{"compound": "gas-phase reaction Ti(OMe)4 → TiH(OMe)3 + HCHO", "method": "transition-state theory on CCSD(T)//PBE0-D3(BJ)", "remark": "not checked against measurements; the saddle lies below the separated products", "log10 of the high-pressure rate constant in s⁻¹ (200 °C)": -12.3, "log10 of the high-pressure rate constant in s⁻¹ (300 °C)": -7.8, "log10 of the high-pressure rate constant in s⁻¹ (400 °C)": -4.5}
{"compound": "the gas-phase reaction Zr(NiPr2)4 → Zr(NHiPr)(NiPr2)3 + propene", "method": "transition-state theory on r²SCAN-D4//PBE0-D3(BJ)", "remark": "not checked against measurements", "log10 of the high-pressure rate constant in s⁻¹ (200 °C)": -15.8, "log10 of the high-pressure rate constant in s⁻¹ (300 °C)": -10.7, "log10 of the high-pressure rate constant in s⁻¹ (400 °C)": -7.2}
{"compound": "gas-phase reaction Mo(NtBu)2H(NMe2) → Mo(NtBu)2 + HNMe2", "method": "transition-state theory on r²SCAN-D4//PBE0-D3(BJ)", "remark": "not checked against measurements; the saddle lies below the separated products; a ground state's spin is unsure; the products need a change of spin", "log10 of the high-pressure rate constant in s⁻¹ (200 °C)": -11.3, "log10 of the high-pressure rate constant in s⁻¹ (300 °C)": -5.9, "log10 of the high-pressure rate constant in s⁻¹ (400 °C)": -2.2}
{"compound": "the gas-phase reaction Ge(NEtMe)4 → GeH(NEtMe)3 + MeN=CHMe", "method": "transition-state theory on r²SCAN-D4//PBE0-D3(BJ)", "remark": "not checked against measurements", "log10 of the high-pressure rate constant in s⁻¹ (200 °C)": -16.1, "log10 of the high-pressure rate constant in s⁻¹ (300 °C)": -10.9, "log10 of the high-pressure rate constant in s⁻¹ (400 °C)": -7.2}
{"compound": "gas-phase reaction TiH(OEt)3 → Ti(OEt)2 + EtOH", "method": "transition-state theory on r²SCAN-D4//PBE0-D3(BJ)", "remark": "not checked against measurements; the saddle lies below the separated products; the program warned about an electronic state; the products need a change of spin", "log10 of the high-pressure rate constant in s⁻¹ (200 °C)": -13.9, "log10 of the high-pressure rate constant in s⁻¹ (300 °C)": -9.0, "log10 of the high-pressure rate constant in s⁻¹ (400 °C)": -5.7}
{"compound": "gas-phase reaction SiH3Et → SiH2 + C2H6", "method": "transition-state theory on ωB97M(2)//PBE0-D3(BJ)", "remark": "not checked against measurements", "log10 of the high-pressure rate constant in s⁻¹ (200 °C)": -19.3, "log10 of the high-pressure rate constant in s⁻¹ (300 °C)": -13.5, "log10 of the high-pressure rate constant in s⁻¹ (400 °C)": -9.4}
{"compound": "the gas-phase reaction TeHI → Te + HI", "method": "transition-state theory on r²SCAN-D4//PBE0-D3(BJ)", "remark": "not checked against measurements; the products need a change of spin", "log10 of the high-pressure rate constant in s⁻¹ (200 °C)": -3.6, "log10 of the high-pressure rate constant in s⁻¹ (300 °C)": -0.7, "log10 of the high-pressure rate constant in s⁻¹ (400 °C)": 1.4}
{"compound": "gas-phase reaction SnCl3(O2CH) → SnHCl3 + CO2", "method": "transition-state theory on r²SCAN-D4//PBE0-D3(BJ)", "remark": "not checked against measurements", "log10 of the high-pressure rate constant in s⁻¹ (200 °C)": -3.9, "log10 of the high-pressure rate constant in s⁻¹ (300 °C)": -0.9, "log10 of the high-pressure rate constant in s⁻¹ (400 °C)": 1.3}
{"compound": "the gas-phase reaction Zr(MeCp)(NMe2)3 → Zr(MeCp)H(NMe2)2 + MeN=CH2", "method": "transition-state theory on r²SCAN-D4//PBE0-D3(BJ)", "remark": "not checked against measurements; the saddle lies below the separated products", "log10 of the high-pressure rate constant in s⁻¹ (200 °C)": -8.3, "log10 of the high-pressure rate constant in s⁻¹ (300 °C)": -4.7, "log10 of the high-pressure rate constant in s⁻¹ (400 °C)": -2.1}
{"compound": "gas-phase reaction SnH3(tBu) → SnH4 + Me2C=CH2", "method": "transition-state theory on ωB97M(2)//PBE0-D3(BJ)", "remark": "not checked against measurements", "log10 of the high-pressure rate constant in s⁻¹ (200 °C)": -25.3, "log10 of the high-pressure rate constant in s⁻¹ (300 °C)": -18.5, "log10 of the high-pressure rate constant in s⁻¹ (400 °C)": -13.7}
{"compound": "gas-phase reaction SiMe3(NHMe) → SiHMe3 + HN=CH2", "method": "transition-state theory on ωB97M-V//PBE0-D3(BJ)", "remark": "not checked against measurements", "log10 of the high-pressure rate constant in s⁻¹ (200 °C)": -25.3, "log10 of the high-pressure rate constant in s⁻¹ (300 °C)": -18.7, "log10 of the high-pressure rate constant in s⁻¹ (400 °C)": -14.1}
{"compound": "the gas-phase reaction Al(NiPr2)3 → Al(NHiPr)(NiPr2)2 + propene", "method": "transition-state theory on PBE0-D3(BJ)", "remark": "not checked against measurements", "log10 of the high-pressure rate constant in s⁻¹ (200 °C)": -16.3, "log10 of the high-pressure rate constant in s⁻¹ (300 °C)": -11.2, "log10 of the high-pressure rate constant in s⁻¹ (400 °C)": -7.6}
{"compound": "gas-phase reaction TeHF → Te + HF", "method": "transition-state theory on r²SCAN-D4//PBE0-D3(BJ)", "remark": "not checked against measurements; the products need a change of spin", "log10 of the high-pressure rate constant in s⁻¹ (200 °C)": -5.5, "log10 of the high-pressure rate constant in s⁻¹ (300 °C)": -2.2, "log10 of the high-pressure rate constant in s⁻¹ (400 °C)": 0.1}
{"compound": "gas-phase reaction TaCl4(OMe) → TaHCl4 + HCHO", "method": "transition-state theory on PBE0-D3(BJ)", "remark": "not checked against measurements; the saddle lies below the separated products", "log10 of the high-pressure rate constant in s⁻¹ (200 °C)": -12.0, "log10 of the high-pressure rate constant in s⁻¹ (300 °C)": -7.5, "log10 of the high-pressure rate constant in s⁻¹ (400 °C)": -4.4}
{"compound": "gas-phase reaction HfCp2(NMe2)2 → HfCp2H(NMe2) + MeN=CH2", "method": "transition-state theory on PBE0-D3(BJ)", "remark": "not checked against measurements", "log10 of the high-pressure rate constant in s⁻¹ (200 °C)": -10.8, "log10 of the high-pressure rate constant in s⁻¹ (300 °C)": -6.7, "log10 of the high-pressure rate constant in s⁻¹ (400 °C)": -3.8}
{"compound": "gas-phase reaction AsH2(tBu) → AsH + isobutane", "method": "transition-state theory on ωB97M-V//PBE0-D3(BJ)", "remark": "not checked against measurements; the products need a change of spin", "log10 of the high-pressure rate constant in s⁻¹ (200 °C)": -9.0, "log10 of the high-pressure rate constant in s⁻¹ (300 °C)": -5.0, "log10 of the high-pressure rate constant in s⁻¹ (400 °C)": -2.3}
{"compound": "gas-phase reaction Ta(NtBu)H(NMe2)2 → Ta(NtBu)(NMe2) + HNMe2", "method": "transition-state theory on CCSD(T)//PBE0-D3(BJ)", "remark": "not checked against measurements; the saddle lies below the separated products", "log10 of the high-pressure rate constant in s⁻¹ (200 °C)": -16.7, "log10 of the high-pressure rate constant in s⁻¹ (300 °C)": -10.5, "log10 of the high-pressure rate constant in s⁻¹ (400 °C)": -6.2}
{"compound": "the gas-phase reaction TeH(iBu) → TeH2 + Me2C=CH2", "method": "transition-state theory on r²SCAN-D4//PBE0-D3(BJ)", "remark": "not checked against measurements", "log10 of the high-pressure rate constant in s⁻¹ (200 °C)": -5.7, "log10 of the high-pressure rate constant in s⁻¹ (300 °C)": -2.1, "log10 of the high-pressure rate constant in s⁻¹ (400 °C)": 0.5}
{"compound": "the gas-phase reaction PH2(hmds) → PH + SiMe3(NHSiMe3)", "system": "hmds: bis(trimethylsilyl)amido", "method": "transition-state theory on r²SCAN-D4//PBE0-D3(BJ)", "remark": "not checked against measurements; the products need a change of spin", "log10 of the high-pressure rate constant in s⁻¹ (200 °C)": -10.3, "log10 of the high-pressure rate constant in s⁻¹ (300 °C)": -6.1, "log10 of the high-pressure rate constant in s⁻¹ (400 °C)": -3.2}
{"compound": "gas-phase reaction PtHMe(cod) → Pt(cod) + CH4", "system": "cod: 1,5-cyclooctadiene", "method": "transition-state theory on r²SCAN-D4//PBE0-D3(BJ)", "remark": "not checked against measurements; the saddle lies below the separated products", "log10 of the high-pressure rate constant in s⁻¹ (200 °C)": -2.4, "log10 of the high-pressure rate constant in s⁻¹ (300 °C)": 1.1, "log10 of the high-pressure rate constant in s⁻¹ (400 °C)": 3.4}
{"compound": "gas-phase reaction Si(OEt)4 → SiH(OEt)3 + MeCHO", "method": "transition-state theory on ωB97M(2)//PBE0-D3(BJ)", "remark": "not checked against measurements", "log10 of the high-pressure rate constant in s⁻¹ (200 °C)": -20.6, "log10 of the high-pressure rate constant in s⁻¹ (300 °C)": -14.6, "log10 of the high-pressure rate constant in s⁻¹ (400 °C)": -10.4}
{"compound": "the gas-phase reaction Ti(OEt)4 → TiH(OEt)3 + MeCHO", "method": "transition-state theory on ωB97M-V//PBE0-D3(BJ)", "remark": "not checked against measurements; the saddle lies below the separated products", "log10 of the high-pressure rate constant in s⁻¹ (200 °C)": -9.5, "log10 of the high-pressure rate constant in s⁻¹ (300 °C)": -5.5, "log10 of the high-pressure rate constant in s⁻¹ (400 °C)": -2.6}
{"compound": "the gas-phase reaction ReO3(OiPr) → ReO3H + Me2CO", "method": "transition-state theory on ωB97M-V//PBE0-D3(BJ)", "remark": "not checked against measurements", "log10 of the high-pressure rate constant in s⁻¹ (200 °C)": -10.8, "log10 of the high-pressure rate constant in s⁻¹ (300 °C)": -6.6, "log10 of the high-pressure rate constant in s⁻¹ (400 °C)": -3.7}
{"compound": "gas-phase reaction ZnCl(NHEt) → ZnHCl + HN=CHMe", "method": "transition-state theory on ωB97M-V//PBE0-D3(BJ)", "remark": "not checked against measurements", "log10 of the high-pressure rate constant in s⁻¹ (200 °C)": -6.5, "log10 of the high-pressure rate constant in s⁻¹ (300 °C)": -3.1, "log10 of the high-pressure rate constant in s⁻¹ (400 °C)": -0.7}
{"compound": "gas-phase reaction AlH2(NEtMe) → AlH + HNEtMe", "method": "transition-state theory on r²SCAN-D4//PBE0-D3(BJ)", "remark": "not checked against measurements; the program warned about an electronic state", "log10 of the high-pressure rate constant in s⁻¹ (200 °C)": -15.6, "log10 of the high-pressure rate constant in s⁻¹ (300 °C)": -10.6, "log10 of the high-pressure rate constant in s⁻¹ (400 °C)": -7.0}
{"compound": "the gas-phase reaction ZnH(NEtMe) → Zn + HNEtMe", "method": "transition-state theory on ωB97M(2)//PBE0-D3(BJ)", "remark": "not checked against measurements", "log10 of the high-pressure rate constant in s⁻¹ (200 °C)": -15.4, "log10 of the high-pressure rate constant in s⁻¹ (300 °C)": -10.4, "log10 of the high-pressure rate constant in s⁻¹ (400 °C)": -6.8}
{"compound": "gas-phase reaction AlCl2(OiPr) → AlHCl2 + Me2CO", "method": "transition-state theory on ωB97M-V//PBE0-D3(BJ)", "remark": "not checked against measurements; the saddle lies below the separated products", "log10 of the high-pressure rate constant in s⁻¹ (200 °C)": -0.2, "log10 of the high-pressure rate constant in s⁻¹ (300 °C)": 2.2, "log10 of the high-pressure rate constant in s⁻¹ (400 °C)": 3.9}
{"compound": "gas-phase reaction ZrCl3(NHMe) → ZrHCl3 + HN=CH2", "method": "transition-state theory on PBE0-D3(BJ)", "remark": "not checked against measurements; the saddle lies below the separated products", "log10 of the high-pressure rate constant in s⁻¹ (200 °C)": -9.9, "log10 of the high-pressure rate constant in s⁻¹ (300 °C)": -5.0, "log10 of the high-pressure rate constant in s⁻¹ (400 °C)": -2.2}
{"compound": "the gas-phase reaction GaMe2(tBu) → GaHMe2 + Me2C=CH2", "method": "transition-state theory on PBE0-D3(BJ)", "remark": "not checked against measurements", "log10 of the high-pressure rate constant in s⁻¹ (200 °C)": -4.1, "log10 of the high-pressure rate constant in s⁻¹ (300 °C)": -1.3, "log10 of the high-pressure rate constant in s⁻¹ (400 °C)": 0.8}
{"compound": "gas-phase reaction GeH3F → GeH2 + HF", "method": "transition-state theory on ωB97M(2)//PBE0-D3(BJ)", "remark": "not checked against measurements", "log10 of the high-pressure rate constant in s⁻¹ (200 °C)": -15.0, "log10 of the high-pressure rate constant in s⁻¹ (300 °C)": -9.9, "log10 of the high-pressure rate constant in s⁻¹ (400 °C)": -6.3}
{"compound": "the gas-phase reaction ZnMe(NHtBu) → ZnMe(NH2) + Me2C=CH2", "method": "transition-state theory on ωB97M-V//PBE0-D3(BJ)", "remark": "not checked against measurements", "log10 of the high-pressure rate constant in s⁻¹ (200 °C)": -16.8, "log10 of the high-pressure rate constant in s⁻¹ (300 °C)": -11.6, "log10 of the high-pressure rate constant in s⁻¹ (400 °C)": -7.9}
{"compound": "the gas-phase reaction Te(OMe)2 → TeH(OMe) + HCHO", "method": "transition-state theory on ωB97M(2)//PBE0-D3(BJ)", "remark": "not checked against measurements", "log10 of the high-pressure rate constant in s⁻¹ (200 °C)": -8.5, "log10 of the high-pressure rate constant in s⁻¹ (300 °C)": -4.7, "log10 of the high-pressure rate constant in s⁻¹ (400 °C)": -2.0}